Within LDA, D03-ordered triiron aluminide is found to have a density of states within about 0.4 eV of the Fermi level of 1.149 states/eV per atom, a spin polarisation near the Fermi level of -0.22 % and a largest spin moment on one atom of 2.237 μB. Experimentally, it has an ordered moment of 2.14 μB (for Fe, Fe I site).
Within HSE06, a neutral Se interstitial in Cd5ZnSe6 [P3m1] (36-atom cell, from the pure elements) (remark: doubtful: it includes the strain energy of another functional's geometry) is found to have a formation energy of 1.1 eV.
Neutral antisite yttrium on the platinum sublattice in La$_{2}$Pt$_{2}$Y [P4/mbm] (30-atom cell, from the pure elements) was studied in r2SCAN, where its formation energy equals 4.0 eV.
a (110)-oriented AuPd$_{8}$Sn$_{2}$ surface [C2/m] (7.8 Å film) was studied in r2SCAN, where its density of states within about 0.2 eV of the Fermi level equals 0.434 states/eV per atom.
A neutral vacant silicon site in Cs$_{2}$S$_{3}$Si [C2/m] (36-atom cell, from the pure elements) was studied in r²SCAN+rVV10, where its formation energy equals 4.5 eV.
Within r2SCAN, Sc4PdGa3 [Pmm2] is found to have a lattice constant a of 3.521 Å, a lattice constant b of 4.194 Å and a lattice constant c of 10.47 Å.
Substitutional ruthenium on the iron site in CuFeI$_{4}$ [C2] (1 in 6) was studied in r²SCAN+rVV10, where its largest spin moment on one atom equals 3.714 μB.
Within LDA, the (11$\bar{2}$0) surface plane of Li$_{2}$PbF$_{6}$ (lithium hexafluoroplumbate(IV)) [P$\bar{3}$1m] (5.0 Å film) is found to have an electron affinity of 6.2 eV.
Within r²SCAN+D3(BJ), neutral antisite cadmium on the magnesium sublattice in CdMg$_{2}$O$_{5}$Zn$_{2}$ [R$\bar{3}$m] (40-atom cell, from the pure elements) is found to have a formation energy of 4.1 eV.
S substituting for P (site 2 of 2) in La4P3F [Cmmm] (1 in 12) was studied in PET-MAD-S 1.6 (machine-learned potential), where its substitution energy equals -1.3 eV.
Within RS-DDH, a neutral vacant nitrogen site (site 1 of 2) in C$_{4}$CuK$_{3}$N$_{4}$ [R3c] (24-atom cell) is found to have a calculated widest gap near the Fermi level of 4.951 eV, a calculated gap between filled and empty levels of 4.951 eV, a net spin moment of the cell of 3 μB and a largest spin moment on one atom of 1.731 μB.
AgCaF$_{3}$ [R3c] was studied in r2SCAN (remark: doubtful), where its hole mass (harmonic mean over directions) equals 7.191 m_e.
Within HLE17, PrTlTe₂ [R-3m, No. 166] is found to have a density of states within about 0.2 eV of the Fermi level of 1.062 states/eV per atom, a mean Fermi velocity of 2.102 10⁵ m/s, a spin polarisation near the Fermi level of 64.82 % and a largest spin moment on one atom of 2.457 μB.
A (100)-oriented film of Au$_{2}$InNi (about 8 Å thick ({110} on the underlying tetragonal axes), with Sn for the outermost In) was studied in r2SCAN (remark: doubtful), where its density of states within about 0.2 eV of the Fermi level equals 0.449 states/eV per atom.
Within HSE03+SOC, Al$_{2}$C$_{2}$Ti$_{3}$W [P3m1] is found to have a density of states within about 0.4 eV of the Fermi level of 0.308 states/eV per atom.
Within HSE06, a (11$\bar{2}$0)-oriented C$_{2}$P$_{2}$Ti$_{3}$V surface [P3m1] (4.7 Å film) is found to have a work function of 4.2 eV.
Within PBEsol, a (110)-oriented Hf$_{4}$RuZn$_{3}$ surface [P4/mmm] (4.6 Å film) is found to have a surface energy of 2.0 J/m2.
Co substituting for Pt in Ba6PtAs2 [P-1] (1 in 4) was studied in vdW-DF2, where its density of states within about 0.4 eV of the Fermi level equals 0.750 states/eV per atom.
Within SevenNet-0 (machine-learned potential), Ni3AgAl4 [R3m] is found to have an elastic constant C44 of 24.73 GPa, a Poisson's ratio (Hill average) of 0.379, a longitudinal speed of sound in a polycrystal of 5.069 km/s, a transverse speed of sound in a polycrystal of 2.241 km/s and an elastic Debye temperature of 308.4 K.
Within r2SCAN, a (010)-oriented GeIrTi surface [Pnma] (5.9 Å film) is found to have a mean distance to the nearest neighbour of 2.495 Å, a distance between the film's outermost nuclei of 4.718 Å and a shortest distance between two atoms of 2.476 Å.
shandite-type Pd$_{3}$S$_{2}$Tl$_{2}$ was studied in HSE06, where its elastic constant C33 equals 88.81 GPa, its elastic constant C44 equals 18.01 GPa, its Poisson's ratio (Hill average) equals 0.408, its longitudinal speed of sound in a polycrystal equals 2.808 km/s, its transverse speed of sound in a polycrystal equals 1.108 km/s and its elastic Debye temperature equals 137.3 K.
Y2RhSn [P21/m] was studied in HSE06 (remark: doubtful: it includes the strain energy of another functional's geometry), where its formation energy equals -1.0 eV/atom.
Within PBEsol+D3(BJ), Al$_{4}$AsCdP$_{2}$SbSe [Pm] (remark: doubtful: it includes the strain energy of another functional's geometry) is found to have an energy of mixing from CdAl4SbAs3Se and CdAl4SbP3Se in the Pm structure of -0.005 meV/atom.
Within PBEsol, a (10$\bar{1}$0)-oriented film of PTe$_{2}$Y$_{3}$ (about 11 Å thick (on the ordered crystal's own axes), with S for the outermost Te) is found to have a mean distance to the nearest neighbour of 2.761 Å, a height between the outermost atoms of 8.919 Å and a distance from a replaced site to the nearest atom of the rest of the film of 2.590 Å.